DFT results

| Formula | System | Theory | Remark | Result |
|---|---|---|---|---|
| aqueous cleavage of the Si-P bond of SiH2(OH)-PH2 (a cluster model of phosphorus-doped silicon) by F⁻ with NH4⁺ | associative reaction path, 1 M etchant as a preformed complex, 3 added explicit waters | ωB97M-V/SMD//B3LYP-D4 | this method missed its lab check | Gibbs energy barrier at 25 °C (largest rise from the reactants or any minimum reached first) 43.1 kJ/mol; log10 of the Eyring rate per bond in s⁻¹ (25 °C, 1 mol/L of preassociated etchant) 5.2 |
| water attack on the Si-H bond of the SiH(GeH<sub>3</sub>)<sub>2</sub>-H cluster (model for SiGe), aided by NH<sub>3</sub>, in aqueous solution | with 3 extra explicit water molecules and 1 M etchant, via an associative route other than the lowest route identified | r²SCAN-D4/SMD//B3LYP-D4 | this method missed its lab check | Gibbs energy barrier at 25 °C (largest rise from the reactants or any minimum reached first) 85.7 kJ/mol |
| F⁻ attack on a WO<sub>2</sub>(OH)-OWO<sub>2</sub>OH cluster representing WO<sub>3</sub> with W–O bond rupture in aqueous medium | with 2 extra explicit water molecules and 1 M etchant, route where the new group first attaches to the metal | ωB97M-V/SMD//B3LYP-D4 | this method missed its lab check; the metal has fewer neighbors than in many solids, so may react far more easily than its film; the metal may hold too few waters; ωB97M-V's barriers on metals are below measured ones; forms with a further bridge, which can be much lower, were left out | Gibbs energy barrier at 25 °C (largest rise from the reactants or any minimum reached first) 37.4 kJ/mol; log10 of the Eyring rate per bond in s⁻¹ (25 °C, 1 mol/L of etchant) 6.2 |
| aqueous-phase oxidation of GeH<sub>2</sub>(OH)-TeGeH<sub>3</sub> (a model cluster for GeTe) with Br<sub>2</sub> at the Ge-Te bond | 3 additional explicit water molecules, 1 M etchant, stepwise oxidation, alternative to the lowest pathway found | ωB97M-V/SMD//B3LYP-D4 | this method missed its lab check; rough, as a constrained structure stands in for a saddle | Gibbs energy barrier at 25 °C (largest rise from the reactants or any minimum reached first) 28.0 kJ/mol |
| Sn–O bond cleavage in SnF<sub>3</sub>-OSn(OH)<sub>3</sub> (a cluster model of SnO<sub>2</sub>) by H<sub>3</sub>PO<sub>4</sub> in aqueous solution | 3 additional explicit water molecules, 1 M etchant, alternative to the lowest pathway found, incoming group binds to the metal first | PBE0-D3(BJ)/SMD//B3LYP-D4 | this method missed its lab check; rough, as a constrained structure stands in for a saddle; the metal has fewer neighbors than in many solids, so may react far more easily than its film; the metal may hold too few waters; ωB97M-V's barriers on metals are below measured ones; forms with a further bridge, which can be much lower, were left out | Gibbs energy barrier at 25 °C (largest rise from the reactants or any minimum reached first) 65.7 kJ/mol |
| H<sub>3</sub>O⁺-assisted aqueous hydrolysis of the Ti-O bond in the Ti silicate cluster TiF<sub>3</sub>-OSi(OH)<sub>3</sub> | 3 additional explicit water molecules, 1 M etchant, hydrolysis | ωB97M-V/SMD//B3LYP-D4 | this method missed its lab check; the metal has fewer neighbors than in many solids, so may react far more easily than its film; the metal may hold too few waters; ωB97M-V's barriers on metals are below measured ones; forms with a further bridge, which can be much lower, were left out | Gibbs energy barrier at 25 °C (largest rise from the reactants or any minimum reached first) 54.9 kJ/mol; log10 of the Eyring rate per bond in s⁻¹ (25 °C, 1 mol/L of etchant) 3.2 |
| Sc-O bond breaking by H<sub>2</sub>O<sub>2</sub>(aq), without O-O scission, in Sc<sub>2</sub>O<sub>3</sub> modeled as a ScF<sub>2</sub>(H<sub>2</sub>O)-OSc(OH)<sub>2</sub>(H<sub>2</sub>O) cluster | 3 additional explicit water molecules, 1 M etchant, alternative to the lowest pathway found, incoming group binds to the metal first | LC-ωPBE-D3(BJ)/SMD//B3LYP-D4 | this method missed its lab check; the metal has fewer neighbors than in many solids, so may react far more easily than its film; the metal may hold too few waters; ωB97M-V's barriers on metals are below measured ones; forms with a further bridge, which can be much lower, were left out | Gibbs energy barrier at 25 °C (largest rise from the reactants or any minimum reached first) 46.1 kJ/mol |
| the aqueous cleavage of the In-O bond of In(OH)2(H2O)-OSi(OH)3 (a cluster model of a silicate of In) by HF2⁻ | 3 further explicit waters, etchant at 1 mol/L, a path on which the metal first binds the new group | PBE0-D3(BJ)/SMD//B3LYP-D4 | this method missed its lab check; the metal has fewer neighbors than in many solids, so may react far more easily than its film; the metal may hold too few waters; ωB97M-V's barriers on metals are below measured ones; forms with a further bridge, which can be much lower, were left out | Gibbs energy barrier at 25 °C (largest rise from the reactants or any minimum reached first) 36.3 kJ/mol; log10 of the Eyring rate per bond in s⁻¹ (25 °C, 1 mol/L of etchant) 6.4 |
| wet-chemical step in which aqueous OH⁻ breaks the Si-F bond on post-halogen-etch silicon (modeled as the cluster Si(SiH<sub>3</sub>)<sub>3</sub>-F) | 6 extra explicit H2O, [etchant] = 1 M, associative pathway | ωB97M-V/C-PCM//B3LYP-D4 | this method missed its lab check | Gibbs energy barrier at 25 °C (largest rise from the reactants or any minimum reached first) 17.3 kJ/mol; log10 of the Eyring rate per bond in s⁻¹ (25 °C, 1 mol/L of etchant) 9.8 |
| Si-C bond rupture in the SiF<sub>3</sub>-C<sub>6</sub>H<sub>5</sub> model cluster by HF(aq), representing a pristine or plasma-processed low-k film | 3 extra explicit H2O, [etchant] = 1 M, associative pathway | LC-ωPBE-D3(BJ)/SMD//B3LYP-D4 | this method missed its lab check | Gibbs energy barrier at 25 °C (largest rise from the reactants or any minimum reached first) 113.7 kJ/mol; log10 of the Eyring rate per bond in s⁻¹ (25 °C, 1 mol/L of etchant) -7.1 |
| Si-Si bond breaking in SiF-Si by HF<sub>2</sub>⁻/NH<sub>4</sub>⁺ in water, corner site, ten-atom Si cage with H termination, (111)-face cluster model | associative reaction path, 1 M etchant as a preformed complex, 3 added explicit waters | ωB97M-V/SMD//B3LYP-D4 | this method missed its lab check | Gibbs energy barrier at 25 °C (largest rise from the reactants or any minimum reached first) 84.8 kJ/mol; log10 of the Eyring rate per bond in s⁻¹ (25 °C, 1 mol/L of preassociated etchant) -2.1 |
| aqueous silicon oxynitride etch step in which water breaks the Si-O bond of the model cluster Si(OH)<sub>3</sub>-OSi(NH<sub>2</sub>)<sub>3</sub> with the help of H<sub>3</sub>PO<sub>4</sub> | 3 extra explicit H2O, [etchant] = 1 M, associative pathway | PBE0-D3(BJ)/SMD//B3LYP-D4 | this method missed its lab check | Gibbs energy barrier at 25 °C (largest rise from the reactants or any minimum reached first) 91.3 kJ/mol; log10 of the Eyring rate per bond in s⁻¹ (25 °C, 1 mol/L of etchant) -3.2 |